Computed values

PBE gives WTiRu2O8 (Cmm2) a formation enthalpy of -1.81 eV/atom.